Task: estimate the LAK on r2SCAN geometries result for a Zn atom (with a share of the trapped electrons; neighbours O at 1.87, 1.91 and 2.28 Å; nearest metal Ga at 2.51 Å; 1.9 Å from the defect) at an O vacancy holding one H (charge -1; as H on metal; the missing O was bonded to 2 Ga and 2 Zn; nearest metals Ga at 1.5 Å, Ga at 1.6 Å, Zn at 1.9 Å, Zn at 2.4 Å and Zn at 2.9 Å) in amorphous oxide of Ga and Zn in the atomic ratio 1:1 (remark: such values missed their lab check; a learned potential made the glass; metals trap two of the electrons, and in HSE06 such forms are almost never as stable as charge +1).
Answer: quadrupole coupling C_Q of ⁶⁷Zn 34.2 MHz and field-gradient asymmetry η 0.41

Q: What does LC-ωPBE-D3(BJ)/SMD//B3LYP-D4 give for attack by H3PO4(aq) on the SiON model cluster Si(NHSiH3)2(OH)-OSiH3 with rupture of the Si–O bond (3 further explicit waters, etchant at 1 mol/L, associative path) (remark: this method missed its lab check)?
A: The Gibbs energy barrier at 25 °C (largest rise from the reactants or any minimum reached first) is 59.8 kJ/mol and the log10 of the Eyring rate per bond in s⁻¹ (25 °C, 1 mol/L of etchant) is 2.3.

Q: What does r2SCAN with HSE06 band edges give for H on N's site in Si2CN4 [Aea2] (on the 8b site with 1 C neighbours at a mean 1.21 Å) (remark: a further charge may be stable)?
A: The highest stable charge is 2 e.

Q: What does r2SCAN meta-GGA give for nickel monoaluminide [Pm-3m, #221] (under a constant hydrostatic tension of 2 GPa, in tension along [111], other stresses relaxed, stress and strain counted from the hydrostatic state) (remark: past the first instability in r2SCAN)?
A: The transverse strain (along [1-10], at 27.5% tensile strain) is -5.1 % and the transverse strain (along [1-10], at 30% tensile strain) is -5.6 %.

Task: estimate the r2SCAN+rVV10//rev-vdW-DF2 result for cyclo[C(CHCH2)CHCHCHCH]* on Ir(111) (remark: the same calculation in rev-vdW-DF2 missed its lab check).
Answer: formation energy (against CH4(g) and H2(g)) 5.54 eV

Q: What does r2SCAN meta-GGA give for an In atom (neighbours O at 2.02, 2.11, 2.13, 2.17 and 2.45 Å; nearest metal In at 3.24 Å; 4.25 Å from the defect) at an O vacancy (charge +1; the missing O was bonded to 2 In and 1 Ga; nearest metals Ga at 1.9 Å, In at 2.2 Å, In at 2.6 Å, In at 3.5 Å and In at 3.7 Å) in amorphous InGaZnO_x (In/Ga/Zn molar ratio 3/1/1) (remark: not checked against measurements; a learned potential made the glass; it may ionize in a larger cell; this method's Ga and In couplings were 30 to 70% too small in two measured radicals; the isotropic part lacks core polarization; this form is never the stable one in HSE06)?
A: The isotropic ¹¹⁵In hyperfine coupling is 398 MHz, the principal ¹¹⁵In hyperfine value (smallest in size) is 392 MHz, the principal ¹¹⁵In hyperfine value (middle in size) is 392 MHz and the principal ¹¹⁵In hyperfine value (largest in size) is 409 MHz.

Task: estimate the transition-state theory on rev-vdW-DF2//r2SCAN+rVV10 result for the reaction HfCpCl3 → HfCl3* + C5H5* (HfCpCl3 = trichloro(cyclopentadienyl)hafnium) at a full inhibitor layer of aniline (bound by aniline → C6H6N* + ½ H2; 5.4 per nm²), less one molecule per cell, on bare Cu(111) (1.48 nm² cell, gas at 10 Pa) (remark: not checked against measurements; the top may be a constrained point on the way into the layer; with estimated vibrations).
Answer: log10 of the rate constant of the reaction from the adsorbed state in s⁻¹ (250 °C) -12.7

Q: What does HSE06 hybrid DFT give for an O atom (bonded to 3 Zr at 2.08 to 2.25 Å; 5.2 Å from the defect's centre; 4.4 Å into the amorphous ZrO2 from the interface) at an O vacancy (charge +2; 1.7 Å into the amorphous ZrO2 from the interface) in a stack of amorphous ZrO2 on amorphous Al2O3 (remark: one small model of the interface; includes a wider rearrangement of the stack)?
A: The intrinsic-atomic-orbital (IAO) charge of O (ground state) is -0.83 e.

Task: estimate the harmonic transition-state theory on r2SCAN+rVV10//rev-vdW-DF2 result for the elementary step CH2C(CH2)N* → CH2CN* + CH2* on Ni-terminated δ-phase Ni2Si(100) (b < a < c setting) (remark: the same calculation in rev-vdW-DF2 missed its lab check on barriers).
Answer: log10 of the forward rate constant in s⁻¹ (200 °C) -0.7, log10 of the forward rate constant in s⁻¹ (300 °C) 1.8, log10 of the forward rate constant in s⁻¹ (400 °C) 3.5 and log10 of the backward rate constant in s⁻¹ (300 °C, per site at unit coverages) 3.7

Task: estimate the r2SCAN+rVV10 result for w-AlN:B with B at 4.17% of cation sites ((0001) film at 0% biaxial strain, one quasi-random Al46B2N48 cell, uniform polarization reversal through the layered hexagonal structure).
Answer: spontaneous polarization (half the charge switched along c) 137.1 μC/cm², mean travel of the anions relative to the cations 1.171 Å and effective charge of an anion over its travel -2.97 e

Task: estimate the B3LYP-D4/C-PCM result for the first transition state in the aqueous cleavage of the Si-O bond of Si(CH2NH2)(OH)2-OSiH3 (a cluster model of a low-k film or a silane's monolayer) by F⁻ (3 further explicit waters, etchant at 1 mol/L, associative path; at this point: Si-F forms).
Answer: Si-O distance (bond to the leaving group) 1.690 Å, magnitude of the imaginary frequency 130 cm-1, Si-F distance (forming bond) 2.191 Å and angle between the forming bond and the bond to the leaving group 176 degrees

Q: What does detailed balance with unit sticking on rev-vdW-DF2 give for PF3(ads) on hex. MoSi2(10-11) (Si-term.) (remark: this method missed its lab check on binding energies)?
A: The log10 of the desorption rate constant in s⁻¹ (200 °C) is 6.4, the log10 of the desorption rate constant in s⁻¹ (300 °C) is 8.2 and the log10 of the desorption rate constant in s⁻¹ (400 °C) is 9.4.